Computed values

Crystal, Case, Functional, Remark, Isotropic ⁶⁷Zn hyperfine coupling [MHz], Principal ⁶⁷Zn hyperfine value (smallest in size) [MHz], Principal ⁶⁷Zn hyperfine value (middle in size) [MHz], Principal ⁶⁷Zn hyperfine value (largest in size) [MHz]
amorphous In-Ga-Zn-O (In:Ga:Zn = 1:1:2), "Zn atom (neighbours O at 1.97, 2.00, 2.04 and 2.05 Å; H at 2.11 Å; nearest metal Zn at 2.85 Å; 2.11 Å from the defect) at interstitial H (charge 0; as H on metal; nearest metals Zn at 1.6 Å, Zn at 2.1 Å, Zn at 2.8 Å, Zn at 3.2 Å and In at 3.3 Å)", HSE06 on r2SCAN geometries, a learned potential made the glass; the structure isn't a minimum in HSE06; the isotropic part lacks core polarization; this form is never the stable one in HSE06, -27.1, -24.4, -25.9, -30.9